Calculated properties

compound & space group & system & functional & remark & result & experiment \\
\hline
Rb$_{4}$P$_{21}$I & Cmcm, no. 63 & (010) surface plane, top layer a half-occupied layer of Rb, then P, from the bulk band edges & HSE06 & - & E$_{vac}$ − E$_{CBM}$ 2.63 eV & - \\
AuPdY$_{2}$ & P2$_{1}$/m, no. 11 & (10$\bar{1}$) surface plane, top layer Pd, then Y & r2SCAN & - & isotropic surface stress f (tensile positive) 0.0 N/m & - \\
Ca13Al14 & C2/m & Al and Ca on each other's sites, charge: 0 & r2SCAN & - & E$_{f}$ (close antisite pair) 1.43 eV & - \\
Ni$_{3}$Mo$_{2}$O$_{11}$Te & C2/m, no. 12 & (110) surface plane, top layer O, then Ni, O (out of MoO$_{2}$), MoO (out of MoO$_{2}$), O and O, from the bulk band edges & r²SCAN+U & - & E$_{vac}$ − E$_{CBM}$ 3.74 eV & - \\
SnCuLa$_{3}$Se$_{7}$ & P6$_{3}$, no. 173 & hole self-trapping & r²SCAN+rVV10 & - & self-trapping energy 0.01 eV; level position above the VBM 0.23 eV; distortion energy E$_{dist}$ 0.22 eV & - \\
Au & Im$\bar{3}$m, no. 229 & (211) surface plane, top layer Au, then Au & r2SCAN & - & surface energy per unit area 0.87 J/m^2 & Au (fcc, Fm-3m): mean surface energy 1.4 J/m² (solid surface tension) \\
Sn$_{3}$Ga$_{2}$La$_{3}$ & Cmcm, no. 63 & (110) surface plane, top layer Sn, then Sn and 2 La & r2SCAN & - & surface energy per unit area 0.96 J/m^2 & - \\
Y2C3 & I-43d & dilute Zn solute & r2SCAN & it replaces C; with a chemical potential of -0.32 eV for the replaced atom & enthalpy of solution from the pure element 1.90 eV & - \\
Zn$_{4}$O$_{9}$As$_{2}$ & P2$_{1}$/c, no. 14 & Mo$_{As}$, 4e site (0.34, 0.5, 0.73) & r²SCAN with HSE06 band edges & further charges may be stable & unpaired electron count at charge +1 0.00; unpaired electron count at charge 0 1 & - \\
BaZn3V2O8(OH)2 & R-3m & F on O's site, site 18h at 0.16 0.84 0.56 & r²SCAN with HSE06 band edges & further charges may be stable; By its imaginary polar vibration the perfect crystal would distort at 0 K, and these numbers are for the undistorted form & E(+1/0) - E$_{VBM}$ 3.34 eV; donor ionization energy (+1/0) 1.32 eV & - \\
W$_{2}$BaTeO$_{9}$ & P2$_{1}$, no. 4 & O$_{i}$ & HSE06 & - & E(+1/0) - E$_{VBM}$ 1.32 eV; donor ionization energy (+1/0) 3.29 eV; E(0/-2) - E$_{VBM}$ 2.83 eV; E$_{CBM}$ - E(0/-2) 1.78 eV & - \\
DyB2C2 & P4/mbm & (001) surface, ending in half a plane of Dy over B2C2 & r2SCAN & - & vacuum work function 3.30 eV & - \\